Calculated properties

When dissolved Ag in HfC in Fm-3m (rich limits set by the pure elements or spontaneous vacancies, ignoring other compounds) is calculated with optB86b-vdW on r²SCAN geometries (remark: not checked against measurements), the equilibrium activation energy for diffusion by the interstitial mechanism, relative to its most stable site (Hf-rich limit) is 7.20 eV and the equilibrium activation energy for diffusion by the interstitial mechanism, relative to its most stable site (C-rich limit) is 5.78 eV.
We ran HISS on the hydrogen-carbon pair (H$_\text{i}$–C$_\text{Si}$) in alpha-quartz silica in P3$_2$21 (overall spin moment 1 μB when the defect charge is 0, 0 μB when it is -1, metastable arrangement when it is 0) (remark: one charge is never the lowest (negative U); such barriers missed their lab check, and real ones can be far lower) and found that its ΔE$_b$ for electron capture, q = 0 (classical, from potential energy curves along the configuration coordinate) is 0.05 eV and its electron capture barrier from Marcus theory (initial charge state 0) is 0.05 eV.
When the reaction Rh(cod)(Cp)* → Rh(cod)* + (Cp)* on Rh(111) precovered with 7.6 O per nm² (1.57 nm² cell, cod: 1,5-cyclooctadiene) is calculated with harmonic transition-state theory on rev-vdW-DF2 (remark: this method missed its lab check on clean surfaces' barriers; the layer rearranges into a higher form than its reference, and a lower one may exist; the layer has a lower arrangement that the search missed; the search may have missed a lower arrangement of the layer; the path may rise further; only an estimate, as no saddle converged; may be too fast, as any rise to the separated fragments isn't counted), the log10 of the rate constant of the forward reaction in s⁻¹ at 200 °C is 3.1, the log10 of the rate constant of the forward reaction in s⁻¹ at 300 °C is 4.9 and the log10 of the rate constant of the forward reaction in s⁻¹ at 400 °C is 6.1.
When an extra Rh atom in amorphous TiSi2O6 (mean over cells' lowest sites) is calculated with HSE06 on r²SCAN geometries (remark: not checked against measurements; a learned potential made the glass), the ε(+2/+3) − E$_v$ is 1.58 eV, the ε(+1/+2) − E$_v$ is 2.07 eV, the ε(0/+1) − E$_v$ is 3.62 eV and the ε(-1/0) − E$_v$ is 4.26 eV.
When the recoil ejection of HfF from the surface of monoclinic HfO$_2$ ($\bar{1}$11) slab, initially bare and then modified by exchanging O for 2 F (0.8 per nm²) (19.28 eV recoil along the outward surface normal applied to HfF as a unit, bridging ligands included, 5 Hf-O, 1 Hf-F and 1 F-Hf surface bonds, Hf 1.23 Å beneath the topmost atom, 1.31 nm² supercell, T = 0 K, single MD trajectory, fragment taken as the kicked atoms with any ligands carried along, less any that detached) is calculated with r²SCAN molecular dynamics (remark: may be off, as the trajectory didn't conserve energy well), the spin moment integrated in the departing fragment's atomic spheres at 13.57 fs is 0.00 μB, the spin moment integrated in the departing fragment's atomic spheres at 24.88 fs is 0.00 μB, the spin moment integrated in the departing fragment's atomic spheres at 39.9 fs is 0.00 μB, the spin moment integrated in the departing fragment's atomic spheres at 56.87 fs is 0.00 μB, the spin moment integrated in the departing fragment's atomic spheres at 79.72 fs is 0.00 μB and the spin moment integrated in the departing fragment's atomic spheres at 109.13 fs is 0.00 μB.
We ran RPBE//rev-vdW-DF2 on the elementary step SiH$_2$I$_2$* → SiH$_2$I* + I* on the Si-precovered (7.6 per nm²) Si-terminated IrSi(011) surface, axes b < a < c (surface cell area 1.57 nm²) (remark: DFT didn't follow the whole path; it binds differently on the clean surface; the clean surface's value is doubtful) and found that its coverage-induced shift of the transition-state energy from its clean-surface value, both relative to the gas phase is 0.13 eV.
We ran r²SCAN-D4/SMD//B3LYP-D4 on the aqueous cleavage of the Si-O bond of Si(C6H5)(OH)2-OSiH3 (a cluster model of a low-k film or a silane's monolayer) by water (helped by H3PO4) (3 further explicit waters, etchant at 1 mol/L, an alternative to the lowest path found, associative path) (remark: this method missed its lab check) and found that its ΔG‡(25 °C, largest rise from reactants or any earlier minimum) is 73.8 kJ/mol.
We ran binary-encounter-Bethe (BEB) theory on G0W0 levels//ωB97X-D3(BJ) on gaseous Ti(SiCl3)Cl3 (name: trichloro(trichlorosilyl)titanium) (remark: not checked against measurements) and found that its total electron impact ionisation cross-section at 12 eV is 0.226 Å², its total electron impact ionisation cross-section at 15 eV is 3.25 Å², its total electron impact ionisation cross-section at 20 eV is 9.88 Å², its total electron impact ionisation cross-section at 30 eV is 18.4 Å², its total electron impact ionisation cross-section at 50 eV is 25.0 Å² and its total electron impact ionisation cross-section at 70 eV is 26.1 Å².
We ran r2SCAN meta-GGA on NiAl3 in Pnma (cementite-type structure, axes c < a < b, in tension along [100], other stresses relaxed) (remark: this method missed its lab check) and found that its ideal strength in tension (first peak of the true stress vs. strain curve) is 13.3 GPa and its theoretical strength as a fraction of the modulus of elasticity E is 0.080.
We ran HISS on an O vacancy with added 2 H near the interface of Al2O3 on GaN(0001) (0.8 Å into the amorphous Al2O3 from interface 1, the Ga face, (0001), of GaN against Al2O3) (remark: one site in one model; a lower structure may be missing; not checked against measurements) and found that its −ΔE for the capture of 2 free H atoms, with q = +2 before and after capture is 5.24 eV and its E$_b$(2 H), free-atom reference, positive if bound, E$_F$ = E$_{VBM}$ + E$_g$/2 of GaN is 5.24 eV.
When an O atom (neighbours Zn at 1.95 Å (which has 4 O), In at 2.13 Å (5 O), In at 2.16 Å (5 O), In at 2.17 Å (6 O); 2.59 Å from the defect) at an O vacancy (charge 0; the missing O was bonded to 4 In; nearest metals In at 2.0 Å, In at 2.1 Å, In at 2.2 Å, In at 2.6 Å and Ga at 3.5 Å) in a-InGaZnO (In:Ga:Zn = 3:1:2) (broadened by 1 eV, energy scale aligned to the experimental peak of ZnO) is calculated with LAK with a full core hole on r²SCAN geometries (remark: not checked against measurements; a learned potential made the glass; includes a lasting rearrangement of the glass), the O K-edge absorption cross section at the 1st of 4 peaks is 0.78 Mb, the O K-edge absorption cross section at the 2nd of 4 peaks is 0.69 Mb, the oxygen K-edge X-ray absorption cross section at peak 3 of 4 is 0.81 Mb and the photoabsorption cross-section σ at O K-edge peak 4 of 4 is 0.53 Mb.
We ran HSE06 hybrid DFT on a Si atom (bonded to 3 Si at 2.35 to 2.63 Å and 1 Ge at 2.40 Å; 2.1 Å from the defect's centre; 2.1 Å into the Si0.5Ge0.5 from the interface) at a Ge vacancy (charge -2; 3.5 Å into the Si0.5Ge0.5 from the interface) in a stack of pseudomorphic Si$_{0.5}$Ge$_{0.5}$/Si(001) (remark: one small model of the interface) and found that its IAO partial charge on Si in the ground state is -0.04 e.
When an Hf atom inserted into amorphous Ru$_{50}$Ti$_{50}$ (geometry-optimized from the largest cavities, site average) is calculated with RPBE on r²SCAN geometries (remark: the same calculation in r2SCAN missed its lab check; a learned potential made the glass; single hops understate the barrier to diffusion), the min E$_m$ (single hop) is 1.18 eV.
When lead replacing gallium in alpha-gallium nitride (q = 0, S = 1/2, approximately C_3v symmetry) is calculated with PBEsol on HSE06 geometries, the summed spin population Σρ(Ga) is 0.06 electrons, the summed spin population Σρ(N) is 0.76 electrons and the summed spin population Σρ(Pb) is 0.18 electrons.
We ran HSE06 hybrid DFT on sodium replacing titanium in rutile titanium dioxide in P4$_2$/mnm (chemical potentials referenced to the elemental phases) (remark: a hybrid suits this metal reservoir poorly; not checked against measurements) and found that its defect formation energy of the -1 charge state for E$_F$ at the valence band edge is 10.70 eV.
We ran r²SCAN with HSE06 band edges on tungsten replacing magnesium in ordered Mg$_{0.25}$Zn$_{0.75}$Se in P$\bar{4}$3m (ordered alloy) (remark: spin-orbit coupling matters here, and is left out; less sure for a partly filled d or f shell; the host's gap may be too narrow) and found that its ε(+1/+2) − E$_v$ is 1.53 eV, its E$_c$ − ε(+1/+2) is 1.10 eV, its ε(0/+1) − E$_v$ is 2.15 eV and its E$_c$ − ε(0/+1) is 0.49 eV.
We ran DFT (PBEsol) on NiAl in Pm-3m (in compression along [100], other stresses relaxed) (remark: past the first instability in r2SCAN) and found that its true stress in compression at 10% strain is 19.6 GPa.
When the P21/c monoclinic phase of HfO$_2$ with Y dopants on 6.25% of cation sites and Mo co-dopants on 3.12% (zero stress, one Hf$_{29}$Y$_2$MoO$_{64}$ special quasirandom structure (SQS)) is calculated with HSE06 on r²SCAN+rVV10 geometries (remark: not checked against measurements), the highest occupied state relative to that of the ferroelectric Pca2_1 phase (anion alignment) is 0.03 eV and the CBO with respect to the polar Pca21 phase, aligned at the anions is -0.06 eV.
We ran rev-vdW-DF2 on OH adsorbed on (321)-oriented Mo precovered with ethylbenzene at 1.2 × 10¹⁴ molecules/cm² (1.67 nm² cell, PhEt: ethylbenzene) and found that its shortest O–Mo bond length between adsorbate and surface is 2.12 Å and its intra-adsorbate O–H bond length is 0.97 Å.
We ran ωB97X-D3(BJ) on the gas-phase addition Mo((CH3)3CN)2Cl2 + CH3OH → Mo((CH3)3CNH)((CH3)3CN)(CH3O)Cl2 and found that its ΔS$_{rxn}$ at 298 K and 1 bar is -171.3 J/(mol K) and its zero-point energy difference (products minus reactants) is 7.2 kJ/mol.
We ran r²SCAN with semicore states on a Zn atom (bonded to 4 O at 1.93 to 2.16 Å) in a-InGaZnO (In:Ga:Zn = 3:2:1) (pristine, quenched model 6) (remark: such values missed their lab check; a learned potential made the glass) and found that its ⁶⁷Zn quadrupolar coupling constant C_Q is 30.3 MHz.
When an O atom (bonded to 1 In, 2 Ga and 1 Zn at 1.94 to 2.10 Å) (the lower in coupling of 2 such) in amorphous In-Ga-Zn oxide (In:Ga:Zn = 1:2:1) (defect-free, quenched sample 8) is calculated with LAK on r²SCAN geometries (remark: such values missed their lab check; a learned potential made the glass), the C_Q(¹⁷O) is -2.27 MHz.
When the hydrogen-tungsten pair (H$_\text{i}$–W$_\text{Hf}$) in ordered Hf$_{0.5}$Zr$_{0.5}$O$_2$ in Pc (overall spin moment 2 μB when the defect charge is -1, 1 μB when it is -2, metastable arrangement when it is -1) is calculated with HSE06 hybrid DFT (remark: the host also self-traps holes; such barriers missed their lab check, and real ones can be far lower), the Marcus barrier for hole capture in charge state -2 is 2.32 eV.
When a Zn atom (bonded to 4 O; 2.84 Å from the defect) at interstitial H (charge -1; as H on metal; nearest metals Zn at 1.7 Å, In at 1.8 Å, Zn at 2.7 Å, Zn at 2.8 Å and Zn at 3.0 Å) in a-InGaZnO (In:Ga:Zn = 2:1:3) is calculated with r2SCAN meta-GGA (remark: such values missed their lab check; a learned potential made the glass; usually not the lowest form at this charge; includes a lasting rearrangement of the glass), the ⁶⁷Zn quadrupolar coupling constant C_Q is 24.3 MHz and the asymmetry η$_Q$ of the quadrupole coupling tensor is 0.51.
When a freestanding (100) thin film (t = 1.06 nm) of titanium nitride in Fm$\bar{3}$m (5-atomic-layer slab, ordered N adsorption on the top side at a coverage of 5.6 × 10¹⁴ atoms/cm², conduction along [001] at 300 K) is calculated with r2SCAN meta-GGA (remark: not checked against measurements; the adsorbed layer is unstable against desorbing as molecules), the ballistic conductance per unit width at E − E$_F$ = -0.2 eV is 12.5 G₀/nm, the ballistic conductance per unit width at E − E$_F$ = -0.1 eV is 13.3 G₀/nm, the ballistic conductance per unit width at E − E$_F$ = +0.1 eV is 13.8 G₀/nm and the ballistic conductance per unit width at E − E$_F$ = +0.2 eV is 14.1 G₀/nm.
We ran r2SCAN meta-GGA on an excess helium atom in a-Ta$_{36}$Si$_{14}$N$_{50}$ (in one cell, at the most stable site, with nearby atoms N 2.48, N 2.52, N 2.54, N 2.55, N 2.57, N 2.59, Si 2.66, Ta 2.68, Ta 2.77, N 2.80, Ta 2.93, Ta 3.16, Ta 3.18, Ta 3.22 Å away, without zero-point energy) (remark: not checked against measurements; a cell of the glass isn't fully settled; a learned potential made the glass) and found that its solution energy at the most stable site per atom, relative to He gas is 0.58 eV.
When Si on Ga's site with added H near the interface of Al2SiO5 on GaN(0001) (3.5 Å into the GaN from its (0001) gallium-face interface with Al$_2$SiO$_5$ (interface 1)) is calculated with HSE06 hybrid DFT (remark: one site in one model; the passivant doesn't stay bonded at the defect; this method missed its lab check), the trap energy E$_T$ − E$_V$ for the +2/0 transition, with respect to the GaN valence band is 2.42 eV.
When the etch step *AsH + HBr(g) → Br (on 1 Ga) + *AsH-H (HBr splitting its H-Br bond) on GaAs(110) terminated by one OH per top Ga and one H per top As (1.35 nm² surface cell) is calculated with r²SCAN+rVV10 (remark: the saddle may be that of another motion; the surface is metastable, as it has a lower form), the transition-state Bader charge of the reacting Ga atom is 0.73 e, the transition-state Bader charge of the reacting As atom is -0.21 e, the transition-state Bader charge of the reacting Br atom is -0.10 e and the transition-state Bader charge of the reacting H atom is 0.10 e.
When gaseous PMe2(OtBu) (name: (tert-butoxy)dimethylphosphine) is calculated with G0W0@ωB97X-D3(BJ)//ωB97X-D3(BJ) (remark: not checked against measurements), the binding energy of occupied level 16 counted down from the HOMO, degenerate levels counted once is 22.4 eV, the binding energy of occupied level 17 counted down from the HOMO, degenerate levels counted once is 23.4 eV, the binding energy of occupied level 18 counted down from the HOMO, degenerate levels counted once is 25.2 eV and the binding energy of occupied level 19 counted down from the HOMO, degenerate levels counted once is 31.0 eV.
When gaseous SiF2BrI (name: bromodifluoroiodosilane) is calculated with binary-encounter-Bethe (BEB) theory on G0W0 levels//ωB97X-D3(BJ) (remark: not checked against measurements), the total electron impact ionisation cross-section at 12 eV is 0.426 Å², the total electron impact ionisation cross-section at 15 eV is 2.20 Å², the total electron impact ionisation cross-section at 20 eV is 5.16 Å², the total electron impact ionisation cross-section at 30 eV is 9.38 Å², the total electron impact ionisation cross-section at 50 eV is 12.6 Å² and the total electron impact ionisation cross-section at 70 eV is 13.2 Å².
When a surface In atom (bonded to 5 O, and to Cl of the adsorbate; 1.3 Å below the adsorbate-free surface's top heavy atom) beside reacted HfCl4 (split into Cl3Hf (on In and O) and Cl (on In)) on surface-hydroxylated bixbyite-structured In$_2$O$_3$(111) bearing 3.4 bridge-bonded OH per nm² (adsorbate coverage of 0.56 per nm²) is calculated with r²SCAN+rVV10 (remark: other products may be lower), the minimum bond distance r$_{min}$(In–O) is 2.07 Å, the maximum bond distance r$_{max}$(In–O) is 2.28 Å and the d(In–Cl_ads) is 2.80 Å.
We ran r2SCAN meta-GGA on a Ga atom (bonded to 5 O; 2.45 Å from the defect) at an O vacancy holding two H (charge +2; as one H on metal and a hydroxyl; the missing O was bonded to 1 In, 1 Ga and 2 Zn; nearest metals Zn at 1.9 Å, Zn at 2.0 Å, Ga at 2.2 Å, In at 2.4 Å and Ga at 3.5 Å) in a-InGaZnO (In:Ga:Zn = 1:4:1) (remark: such values missed their lab check; a learned potential made the glass; the structure isn't a minimum in HSE06) and found that its nuclear quadrupole coupling constant C_Q of ⁷¹Ga is 19.7 MHz and its asymmetry η$_Q$ of the quadrupole coupling tensor is 0.50.